Computed values

formula	symmetry	system	functional	remark	result
Pt4CuAl3	P4/mmm	on the lattice of Ni4CuAl3	HSE06	-	density of states within about 0.2 eV of the Fermi level 0.251 states/eV per atom
Be3ZnS3Te	R3m	-	PBEsol+U	-	volume 17.2 Å³ per atom
trigonal Se	#152	(10-10)-plane biaxial strain: -0.75%	rVV10	-	lowest optical phonon at the zone centre (negative if imaginary) 114.8 cm⁻¹
Sc3Ir2Ni	Cmmm	-	HSE12	-	density of states within about 0.2 eV of the Fermi level 0.340 states/eV per atom
Cd3STe2	#36	-	PBEsol	-	lowest optical phonon at the zone centre (negative if imaginary) 30.48 cm⁻¹; mean lattice thermal conductivity at 300 K 3.830 W/(m K); mean lattice thermal conductivity at 300 K with a single isotope of each element 3.874 W/(m K)
AsH4P3Ra4	#160	-	r²SCAN	-	mean electron effective mass 0.48 electron masses
YSc4AlN6	Pmmm	-	HISS	-	calculated band gap 1.73 eV
ordered AgAl0.5Ga0.5STe	#1	-	PBEsol	-	formation energy -0.43 eV per atom
ordered Cd0.25Zn0.75S0.5Se0.5	#6	-	r²SCAN	without LO-TO splitting	highest zone-center phonon frequency 319 cm⁻¹
B3V2	#63	[100] axis strained uniaxially by +2%	PBEsol	-	lowest optical phonon at the zone centre (negative if imaginary) 189.9 cm⁻¹
Mg6O3SSe2	#1	-	HSE06	-	density 3.073 g/cm³; mean distance to the nearest neighbour 2.110 Å; lattice constant a 6.192 Å; lattice constant b 6.220 Å; lattice constant c 6.412 Å; mean distance from S to its 4 nearest neighbours 2.407 Å
In2Pd3Zn	#123	in the unit cell of Mg2Pd3Zn	HSE06	-	calculated band gap 0.00 eV
InS	#160	(0001)-plane biaxial strain: -3.6%	BEEF-vdW	-	energy relative to the unstrained cell 21.25 meV/atom; mean in-plane stress, positive in tension -3.385 GPa
Cd5HgS4Te2	P1	-	Stillinger-Weber (force field)	-	volume 27.6 Å³ per atom
BHf2Se	#160	-	PBEsol	-	formation energy -1.05 eV per atom
Cu3In2O6Y	#12	-	r²SCAN	-	calculated band gap 1.37 eV